{"formula": "In4Ga2Se3S3", "case": "ultrathin sheet", "xc": "PBEsol+D3(BJ)", "remark": "doubtful: it includes the strain energy of another functional's geometry", "energy of mixing from In2SeS and Ga2SeS as such sheets [meV/atom]": 14.88}
{"formula": "monoclinic Al2GeSiO7", "sg": "Cm", "xc": "PBE", "volume [Å³/atom]": 11}
{"formula": "rhombohedral dibarium nitride", "sg": "R-3m", "case": "(11-20) surface, 7.9 Å thick", "xc": "r²SCAN", "work function [eV]": 1.8}
{"formula": "orthorhombic ordered Ga0.8Al0.2P", "sg": "Imm2", "case": "(1 0 0) surface, 7.8 Å thick", "xc": "SCAN", "electron affinity [eV]": 4.1}